Computed values

Q: What does r2SCAN+U give for Ag4Fe3O7 [R-3]?
A: The enthalpy of formation is -1.01 eV/atom.

Q: What does r²SCAN give for Co2Pd2Cu [P41212]?
A: The V/N is 12.8 Å^3/atom.

Q: What does r²SCAN give for CaNiPb [Pnma]?
A: The total magnetic moment per atom is 0.00 μB per atom.

Q: What does r²SCAN give for perovskite NaSbO3 [Pnma]?
A: The bulk elastic modulus is 150 GPa.